Simulation summary

Ti₁₂AlSi₅C₆ [P6̄2m, No. 189] by OFR2 => density of states within about 0.4 eV of the Fermi level 0.383 states/eV per atom